Computed values

formula & case & method & remark & lattice thermal conductivity (T = 300 K, boundary mean free path Λb = 20 nm) [W/m·K] & lattice thermal conductivity (T = 300 K, boundary mean free path Λb = 100 nm) [W/m·K] & lattice thermal conductivity (T = 300 K, boundary mean free path Λb = 1000 nm) [W/m·K] \\
\hline
3C-silicon carbide & P(C), charge state +1, free-carrier scattering neglected, defect concentration 1 × 10²⁰ cm⁻³ & r²SCAN + T-matrix and Boltzmann transport & this method missed its lab check on dopants that give free carriers; the defect's scattering is probably a little low; may not be converged in the phonon mesh & 31.7 & 76.3 & 157 \\